Simulation summary

bunsenite (NiO)
functional: DFT (LDA)
remark: not the ground state; doubtful: the cell isn't fully relaxed
magnetic moment: 0.42 μB per atom

trigonal FeCoMn (space group P3m1)
functional: DFT (LDA)
magnetic moment: 0.00 μB per atom

orthorhombic CdMnZnS₃ (space group Imm2), +0.75% biaxial strain in the (001) plane
functional: PBE+U
magnetic moment: 0.00 μB per atom

triclinic Ca₂YV₃O₈ (space group P1̄)
functional: PBE+U
magnetic moment: 0.43 μB per atom

monoclinic RuCo (space group Pm), +0.75% biaxial strain in the (001) plane
functional: DFT (LDA)
magnetic moment: 0.34 μB per atom

orthorhombic NiZr₂O₅ (space group Cmcm)
functional: DFT (r2SCAN)
magnetic moment: 0.00 μB per atom

MnSiN2 (space group Pna21)
functional: DFT (PBE)
magnetic moment: 0.00 μB per atom

orthorhombic La₃CrGeSi (space group Pnma)
functional: DFT (PBE)
magnetic moment: 0.51 μB per atom